## densified a-SiO2, reaction Si-O + H2O → Si-OH + H-O of one molecule with one Si-O bond, at one 1.62 Å bond picked as typical, with the attacked Si bonded to 4 O, and the leaving O to 2 Si at an angle of 137° to the bond
r2SCAN on r2SCAN+rVV10 geometries results
remark: barely checked against measurements; the glass is a bond-switching model; probably about 0.2 eV too low, to judge by coupled cluster on molecules; the attacked bond doesn't fully break
transition state energy ETS (referenced to the free gas and pristine glass): 1.78 eV